Simulation summary

r2SCAN meta-GGA run on tetragonal HfTa2N in P4/nmm, #129, interstitial selenium atom (Se(i)) finished: difference in total cell magnetic moment (with minus without one interstitial Se atom) = 0.00 μB
r2SCAN meta-GGA run on Ni4B3 in Pnma, interstitial Se finished: difference in total cell magnetic moment (with minus without one interstitial Se atom) = 0.00 μB
r2SCAN meta-GGA run on rhombohedral Hf5CN4 in R-3m, #166, interstitial selenium atom (Se(i)) finished: difference in total cell magnetic moment (with minus without one interstitial Se atom) = 0.00 μB
r2SCAN meta-GGA run on Ni5Si2 in Cccm, interstitial Se finished: difference in total cell magnetic moment (with minus without one interstitial Se atom) = 0.00 μB
r2SCAN meta-GGA run on NiGe2 in Cmce, interstitial Se finished: difference in total cell magnetic moment (with minus without one interstitial Se atom) = 0.00 μB
r2SCAN meta-GGA run on CoGaSn in F-43m, interstitial Se finished: difference in total cell magnetic moment (with minus without one interstitial Se atom) = 0.41 μB